{"formula": "clean Ru(0001)", "case": "reaction B2H6 → H* + B2H5* (dissociative adsorption), 1.01 nm² supercell", "xc": "r²SCAN+rVV10", "remark": "not checked against measurements; other bonds change too", "energy change on going from the separated reactants to the product [eV]": -3.67}